Calculated properties

Formula; Symmetry; Functional; Remark; Mixing energy relative to Ga2Al3As2Sb3 and Ga2Al3As2P3 in the Cm structure [meV atom⁻¹]
Ga2Al3As2SbP2; Cm, #8; rSCAN; doubtful: it includes the strain energy of another functional's geometry; 23.20